Simulation summary

formula; symmetry; case; method; remark; result
cesium zinc arsenide (Cs4ZnAs2); R-3m; (11-20) slab, 9.2 Å thick film; HSE06; -; computed E_g^dir 0.850 eV
RuPt intermetallic; P4/mmm; -; PBEsol+DMFT; -; "largest persistent d-electron local moment in the paramagnet 0.258 μB; maximum short-time (τ = 0) d-shell moment 1.623 μB; quasi-particle mass in units of the bare band mass 1.204"
Nb10 O1 Se3; Amm2; -; HSE06+D3(BJ); doubtful: the cell and its end members may not have kept one structure; enthalpy of mixing ΔH_mix from the I4/mmm end members Nb5O2 and Nb5Se2 70.51 meV atom⁻¹
ordered Sb2S0.5Te2.5; Pm; -; r2SCAN+D3(BJ); -; "lattice constant a 7.313 Å; b 4.224 Å; unit-cell edge length c 10.48 Å; lattice angle β of the conventional cell 102.9 °"
beta1-Cu3Al; Fm-3m; Pd substituting for Al, 12.5% Pd; optB88-vdW; -; N(E) within ~0.4 eV of E_F 0.272 states/eV per atom
calcium rhodium germanide (CaRh3Ge2); P6/mmm; -; r2SCAN; doubtful; N(E) within ~0.4 eV of E_F 0.406 states/eV per atom
Co5NiAg2 intermetallic; Cm; neutral missing Co atom (V_{Co}) (site 2 of 5), calculated in a cell of 24 atoms; HSE06; -; "N(E) within ~0.4 eV of E_F 0.278 states/eV per atom; spin polarization near the Fermi level -23.87 %; net μ_spin per cell 30.62 μB; largest single-site spin moment (m_max) 2.215 μB"
TaPt2Pd intermetallic; Pmmn; (001) slab, 14.5 Å thick film; OFR2; -; computed band-gap energy 0.0 eV
Sc2Se2Te; Immm; (100) surface, 5.9 Å film; HSE06; -; computed E_g^dir 0.908 eV
ordered CdS0.6Se0.4; Immm; neutral missing Se atom (V_{Se}), 30-site supercell, all Δμ = 0 relative to the elemental phases; PBEsol; -; E_form 1.7 eV
WPt5 intermetallic; Cmmm; neutral missing W atom (V_{W}), platinum-rich, 36 atoms/cell; HSE06; doubtful: it includes the strain energy of another functional's geometry; E_form 0.0 eV
CoCuIn2 intermetallic; P6/mmm; In-site Sn (Sn_{In}) (next to 3 Co, 3 Cu and 3 In), substituted fraction x = 1/18; r2SCAN; -; "lattice constant a 5.250 Å; unit-cell edge length c 9.029 Å; average nearest-neighbor distance at the 9-coordinate dopant site 2.827 Å; per-atom volume change ΔV/V_0 0.093 %"
SnCl2 (tin dichloride); C2/m; -; LDA; -; m_h* (harmonic average over directions) 1.206 m0
cesium thorium iodide (Cs2ThI6); Fm-3m; (111) slab, 6.9 Å thick film; MVS; -; electron affinity 2.6 eV
calcium tungsten nitride (Ca2W2N5); C2/m; (001) slab, 5.7 Å thick film; r2SCAN+D3(BJ); -; workfunction 2.4 eV
hafnium zirconium nitride (Hf2ZrN2); R3m; neutral missing Hf atom (V_{Hf}) (site 2 of 2), calculated in a cell of 35 atoms; OFR2; doubtful: the average over energy may be far from the value at the Fermi level itself, and can even change the other way; N(E) within ~0.4 eV of E_F 0.526 states/eV per atom